Calculated properties

reaction B2* → 2 B* on Ru/Si-terminated CsCl-type RuSi(110); rev-vdW-DF2 (remark: this method missed its lab check); Ea from the adsorbed reactant: 0.63 eV
dissociation of adsorbed HCHO into adsorbed HCO and H on Mo(321); rev-vdW-DF2 (remark: this method missed its lab check); Ea from the adsorbed reactant: 0.49 eV; transition-state energy relative to the gas-phase reactant: -2.03 eV